DFT results

formula & symmetry & case & theory & remark & result \\
\hline
4H-CSi & - & C vacancy defect & HSE06 & - & transition level above valence band (+2/+1) 1.66 eV; transition level below conduction band (+2/+1) 1.48 eV; transition level above valence band (+1/0) 1.75 eV; transition level below conduction band (+1/0) 1.39 eV; transition level above valence band (0/-1) 2.72 eV; transition level below conduction band (0/-1) 0.42 eV \\
Cu2ZnSiSe4 & Pmn21 & - & r2SCAN & - & nearest neighbours (Si–Se) 2.29 Å; nearest neighbours (Cu–Se) 2.39 Å; nearest neighbours (Zn–Se) 2.44 Å \\
CuO$_{4}$W & P$\bar{1}$, No. 2 & neutral O vacancy defect, Wyckoff position 2i (0.16, 0.77, 0.8), O-rich limit & r2SCAN & - & unrelaxed formation energy 4.28 eV; change of net moment 0.1 μB \\
BeLiP & P4/nmm, No. 129 & excess electron self-trapped as a small polaron & r2SCAN & no self-trapped carrier was found & trapping energy 0.00 eV \\
C-type O$_{3}$Y$_{2}$ & - & substitutional Ca on the Y site complexed with substitutional Zr on the Y site & r2SCAN & - & binding energy (positive if they attract) (Ca_Y(-1) + Zr_Y(+1) → Ca_Y–Zr_Y(0)) 0.37 eV; binding energy (positive if they attract) (Ca_Y(-1) + Zr_Y(0) → Ca_Y–Zr_Y(-1)) 0.07 eV; binding energy (positive if they attract) (Ca_Y(-1) + Zr_Y(-1) → Ca_Y–Zr_Y(-2)) -0.16 eV \\
CaPt$_{0.75}$Ag$_{0.25}$Sb & Pnma, No. 62 & random-alloy phase & r2SCAN & - & mixing energy 29.6 meV/atom; interaction parameter 0.473 eV per shared site; net spin moment 0.00 μB/atom; density 8.10 g/cm³; volume above Vegard's law -0.3 % \\
ThFe5 & P6/mmm & (10-11) surface, ending in Fe over Fe and Fe and, on the other side, ending in ThFe2 over Fe & r2SCAN & - & mean surface energy 2.06 J/m²; mean tensile surface stress averaged over directions 1.1 N/m \\
Co$_{2}$FeO$_{4}$ & Imma, No. 74 & (0 0 1) surface plane, a half layer of Co termination above 2 O and, on the other side, a half layer of Co termination above Co$_{2}$O$_{4}$ & r2SCAN+U & - & mean surface energy 1.40 J/m²; empty surface states below conduction bottom 0.22 eV; mean tensile surface stress averaged over directions 1.8 N/m \\